Calculated properties

When monoclinic (P21/c) HfO2 with Ba on 6.25% of the cation sites and Nb on 12.5% of the cation sites (stress-free, one quasi-random Hf26Nb4Ba2O64 cell) is calculated with r²SCAN+rVV10, the monoclinic angle is 98.4 degrees and the volume per cation site is 35.04 Å³. We ran r²SCAN+rVV10 on the P21/c monoclinic phase of ZrO2 with Ho dopants at 12.5% of cation sites and charge-neutralizing O vacancies at 3.12% of sites (zero stress, one Zr28Ho4O62 special quasirandom structure (SQS)) and found that its monoclinic angle is 98.9 degrees and its volume per cation site is 35.69 Å³.